[HSE] AlZr (P4/nmm), on the lattice of MgZr: density of electronic states g(E) within roughly 0.2 eV on either side of the Fermi level = 0.659 states/eV per atom, Fermi velocity averaged over the Fermi surface = 3.369 10⁵ m/s
[r²SCAN] trigonal Al2CuPt3 (P3m1, no. 156), ε_biax = +1.2% in the (0001) plane: density of electronic states g(E) within roughly 0.2 eV on either side of the Fermi level = 0.457 states/eV per atom, E_strain = 3.436 meV/atom, average in-plane stress (tensile positive) = 3.056 GPa
[mBEEF] rhombohedral CuSnTe2 (R-3m, no. 166): density of electronic states g(E) within roughly 0.2 eV on either side of the Fermi level = 0.357 states/eV per atom, Fermi velocity averaged over the Fermi surface = 7.930 10⁵ m/s
[SCAN] orthorhombic ordered CaMgAu2Al0.5Ga0.5 (C222, no. 21), ε_biax = -3% in the (010) plane (remark: doubtful): density of electronic states g(E) within roughly 0.2 eV on either side of the Fermi level = 0.403 states/eV per atom
[GGA-PBEsol] orthorhombic CuW2 (Fmmm, no. 69): density of electronic states g(E) within roughly 0.2 eV on either side of the Fermi level = 0.608 states/eV per atom, Fermi velocity averaged over the Fermi surface = 5.550 10⁵ m/s, G_VRH = 89.35 GPa, Hill-averaged Young's modulus = 240.6 GPa, Poisson's ratio (Hill) = 0.347, polycrystalline longitudinal sound velocity = 4.799 km s⁻¹
[MS-B86bl] LaMnCoP2 (I-4m2), on the lattice of SrMnCoP2: density of electronic states g(E) within roughly 0.2 eV on either side of the Fermi level = 0.734 states/eV per atom
[r2SCAN+SOC] AlNTi2 MAX phase: density of electronic states g(E) within roughly 0.2 eV on either side of the Fermi level = 0.447 states/eV per atom
[GGA-PBEsol] Ni3In2Ge (P6/mmm), -2.4% biaxial strain in the (11-20) plane: density of electronic states g(E) within roughly 0.2 eV on either side of the Fermi level = 0.548 states/eV per atom, E_strain = 11.67 meV/atom, average in-plane stress (tensile positive) = -4.755 GPa
[r²SCAN] T′-La2CuO4 (I4/mmm), +3% biaxial strain in the (110) plane, other dimensions held: density of electronic states g(E) within roughly 0.2 eV on either side of the Fermi level = 0.112 states/eV per atom, E_strain = 24.82 meV/atom, average in-plane stress (tensile positive) = 8.639 GPa
[HSE] tetragonal AsBaGeRh2 (I4mm, no. 107), ε_biax = -1.5% in the (001) plane: density of electronic states g(E) within roughly 0.2 eV on either side of the Fermi level = 0.315 states/eV per atom, E_strain = 5.141 meV/atom, average in-plane stress (tensile positive) = -2.735 GPa
[HSE] Hf2CSn (R-3m): density of electronic states g(E) within roughly 0.2 eV on either side of the Fermi level = 0.386 states/eV per atom, Fermi velocity averaged over the Fermi surface = 6.277 10⁵ m/s
[HSE12s] W2IrCo (I4/mmm): density of electronic states g(E) within roughly 0.2 eV on either side of the Fermi level = 0.371 states/eV per atom, Fermi velocity averaged over the Fermi surface = 8.296 10⁵ m/s